DFT results

Ti3Pd4In2 (P-3m1), (0001) surface, 8.5 Å film
functional: LDA
vacuum work function: 4.0 eV

Rh2In5 (No. 12), neutral missing indium atom (v(In)) (14-fold site), 28-atom supercell, Rh-rich conditions
functional: PBEsol
formation energy E_f: 1.0 eV

eta2-AlCu
functional: r2SCAN
unit-cell parameter a: 11.98 angstrom
length of lattice vector b: 4.062 angstrom
c-axis lattice parameter: 6.853 angstrom
∠(a, c) of the conventional cell: 124.9 deg

Ba2GaAl4Si3 (No. 115), neutral gallium antisite on the silicon site (Ga(Si)) (4-fold site), 40-atom supercell
functional: PBEsol
remark: doubtful
density of states within about 0.4 eV of the Fermi energy: 0.337 states/eV per atom

CoSiGe (No. 216)
functional: SOGGA11
density of states within about 0.4 eV of the Fermi energy: 0.512 states/eV per atom
alloy formation enthalpy from the Fm-3m parent compounds CoSi2 and CoGe2: 39.08 meV/atom

MoAl (No. 227), (110) surface, 4.4 Å thick
functional: r2SCAN
surface energy σ: 2.2 J/m^2

Ta4B3Sn (P63/mmc), neutral B vacancy (site 1 of 2), 48-atom cell
functional: HISS
density of states within about 0.4 eV of the Fermi energy: 0.238 states/eV per atom

Hf3PtCu2Zn3 (P-62m)
functional: PBEsol
V/N: 16 A^3/atom